First-principles data

Q: What does PET-OMat-S (machine-learned potential) give for the Nb-Ir-Ti-Al compound NbIrTiAl [F-43m] (remark: not the ground state)?
A: The lowest optical phonon frequency at Γ (imaginary shown as negative) is 130.4 cm^-1.

Q: What does PET-OMat-S (machine-learned potential) give for yttrium titanium niobium silicide (Y2TiNbSi2) [P-4m2]?
A: The lowest optical phonon frequency at Γ (imaginary shown as negative) is 121.1 cm^-1.

Q: What does GFN1-xTB (tight binding) give for beryllium selenide (BeSe) [P4/nmm] (under uniaxial strain of -0.5% in the [100] direction)?
A: The lowest optical phonon frequency at Γ (imaginary shown as negative) is 102.7 cm^-1.

Q: What does HSE06 give for the Mo-Pd compound MoPd4 [I4/m] (+3% biaxial (001) strain at constant perpendicular cell length)?
A: The lowest optical phonon frequency at Γ (imaginary shown as negative) is 110.4 cm^-1.

Q: What does PBEsol give for TiMoVCrC2 [P4mm]?
A: The lowest optical phonon frequency at Γ (imaginary shown as negative) is 161.8 cm^-1.

Q: What does rVV10 give for MnS2 [P-3m1]?
A: The lowest optical phonon frequency at Γ (imaginary shown as negative) is 245.2 cm^-1.

Task: estimate the PET-MAD-S 1.6 (machine-learned potential) result for Sc2AuIn [P4/mmm].
Answer: lowest optical phonon frequency at Γ (imaginary shown as negative) 65.33 cm^-1

Task: estimate the r2SCAN result for wurtzite aluminium nitride ((10-10)-plane biaxial strain: -3.6%).
Answer: lowest optical phonon frequency at Γ (imaginary shown as negative) 248.6 cm^-1, lattice thermal conductivity (κxx + κyy + κzz)/3 at 300 K 403.5 W/(m K), in-plane (⊥ c) lattice thermal conductivity at 300 K 409.0 W/(m K), lattice thermal conductivity in the c direction at 300 K 392.6 W/(m K) and directionally averaged lattice thermal conductivity at 300 K without isotope scattering 404.1 W/(m K)
Experimentally, unstrained AlN (P63mc) has a thermal conductivity of 260 W/(m K) (substrate ceramic) and a thermal conductivity of 180 W/(m K) (substrate ceramic). Experimentally, unstrained AlN (wurtzite, P63mc) has a thermal conductivity of 180 W/(m K) (ceramic).

Task: estimate the GFN1-xTB (tight binding) result for tin silicide (SnSi3) [Cm] ((001)-plane biaxial strain: +3%).
Answer: lowest optical phonon frequency at Γ (imaginary shown as negative) 45.47 cm^-1

Task: estimate the PBEsol result for Cd3ZnSe3Te [Pm] ((010)-plane biaxial strain: -2.4%).
Answer: lowest optical phonon frequency at Γ (imaginary shown as negative) 31.14 cm^-1

Q: What does PBEsol give for In4S2Te3Se [P1]?
A: The lowest optical phonon frequency at Γ (imaginary shown as negative) is 30.62 cm^-1.

Q: What does PET-MAD-S 1.6+D3(BJ) (machine-learned potential) give for bismuth thiobromide (BiSBr) [P2_1/m]?
A: The lowest optical phonon frequency at Γ (imaginary shown as negative) is 27.75 cm^-1.

Task: estimate the PET-OMat-S (machine-learned potential) result for the Co-Fe compound CoFe7 [Fm-3m].
Answer: lowest optical phonon frequency at Γ (imaginary shown as negative) 121.5 cm^-1

Task: estimate the PBEsol result for zinc gallium selenide (Zn3Ga2Se6) [R3] (under uniaxial strain of +1% in the [0001] direction).
Answer: lowest optical phonon frequency at Γ (imaginary shown as negative) 52.44 cm^-1

Q: What does MACE-MPA-0 (machine-learned potential) give for In2GaN2As [P3m1] ([1-100]–[11-20] shear strain: +3%)?
A: The lowest optical phonon frequency at Γ (imaginary shown as negative) is 56.03 cm^-1.

Q: What does PBEsol give for CsC2O2 [C2/m] (+2.4% uniaxial strain along [010])?
A: The lowest optical phonon frequency at Γ (imaginary shown as negative) is 49.33 cm^-1, the average high-frequency dielectric constant is 2.764 and the direction-averaged n(0) is 1.663.

Task: estimate the HSE06 result for fluorite-type PtIn2 (under uniaxial strain of +1.5% in the [110] direction).
Answer: lowest optical phonon frequency at Γ (imaginary shown as negative) 131.0 cm^-1

Task: estimate the PBEsol result for W2PtPd3 [Pmm2].
Answer: lowest optical phonon frequency at Γ (imaginary shown as negative) 79.71 cm^-1

Task: estimate the PET-OMat-S (machine-learned potential) result for InGa3SbAs3 [Pm].
Answer: lowest optical phonon frequency at Γ (imaginary shown as negative) 28.62 cm^-1

Task: estimate the r2SCAN result for ZnIn2S2Se2 [P1] (at a pressure of 4 GPa).
Answer: lowest optical phonon frequency at Γ (imaginary shown as negative) 72.92 cm^-1

Q: What does r2SCAN give for Y2AlInO6 [P21/c] (on the lattice of Sc2AlInO6)?
A: The lowest optical phonon frequency at Γ (imaginary shown as negative) is 111.3 cm^-1, the average high-frequency dielectric constant is 3.979 and the direction-averaged n(0) is 1.995.

Task: estimate the PBEsol result for SnHg3S4 [P-43m].
Answer: lowest optical phonon frequency at Γ (imaginary shown as negative) 19.19 cm^-1 and refractive index difference ne − no 0.000

Task: estimate the rVV10 result for barium iridium antimonide (BaIr2Sb2) [I4/mmm].
Answer: lowest optical phonon frequency at Γ (imaginary shown as negative) 67.65 cm^-1

Task: estimate the r2SCAN result for TaN [P-62m] (-1.6% biaxial strain in the (0001) plane).
Answer: lowest optical phonon frequency at Γ (imaginary shown as negative) 151.9 cm^-1